DFT results

Within scalar-relativistic ωB97M-V, a two-atom system of uncharged Tc and Re in free space (most stable electronic state found, E = 0 for the dissociated atoms) (remark: not checked against measurements; lacks spin-orbit coupling, which matters here) is found to have an interaction energy ΔE$_{int}$ at 1.8 Å of -0.314 eV and an interaction energy ΔE$_{int}$ at 2 Å of -1.139 eV.